DFT results

compound	space group	system	functional	lowest zone-center optical phonon frequency (negative if imaginary) [cm⁻¹]
Au₂LuRh	P4/mmm	on the lattice of ScRhAu2	PBEsol	113.4